r2SCAN on r2SCAN+rVV10 geometries run on a free-standing (110) film of 8 cation layers cut from polar orthorhombic (Pca21) HfO2, polar axis c, with 2 × (O replaced by 2 F) on each face per 36 Å² cell (remark: not checked against measurements) finished: E_surf (mean of both faces, relative to the crystal and free HF and H2O at 0 K) = -0.52 J/m^2, ΔE vs. bulk m-phase (P21/c) and free HF and H₂O at 0 K = -85.9 meV per cation, bulk energy difference ΔE, parent phase minus monoclinic (P21/c) phase = 61.7 meV per cation, reaction energy relative to the bare film per O replaced by 2 F, consuming HF and releasing H₂O (negative if favorable) = -2.666 eV, absolute vacuum-level difference between the two surfaces = 0.01 eV
r2SCAN+rVV10 run on free-standing ZrO₂ slab (parent phase: polar orthorhombic Pca21, orientation: (110), cation layers: 8), polarization along c, fluorine substituted for oxygen 2:1 on both surfaces, 3 O replaced per surface per 37 Å² cell (remark: not checked against measurements; it may have no barrier to the lower form; only metastable) finished: E_surf (mean of both faces, relative to the crystal and free HF and H2O at 0 K) = -0.82 J/m^2, ΔE vs. bulk m-phase (P21/c) and free HF and H₂O at 0 K = -204.2 meV per cation, reaction energy relative to the bare film per O replaced by 2 F, consuming HF and releasing H₂O (negative if favorable) = -2.095 eV, energy relative to the most stable structure found for this film = 64 meV per cation, absolute vacuum-level difference between the two surfaces = 0.13 eV, ionisation energy minus that of the adsorbate-free film (taken from the bulk valence band edge, mean of both sides) = 3.46 eV
one-shot HSE06 on r2SCAN+rVV10 orbitals and geometries run on freestanding (001)-oriented monoclinic Hf₀.₅Zr₀.₅O₂ (P21/c) thin film with a thickness of 6 cation layers, alternating Hf/Zr planes, (2×1) surface cell, no adsorbates (remark: not checked against measurements) finished: E_surf (mean of both faces) = 1.53 J/m^2, energy with respect to the bulk monoclinic (P21/c) phase = 423.4 meV per cation, bulk energy difference ΔE, parent phase minus monoclinic (P21/c) phase = 0.1 meV per cation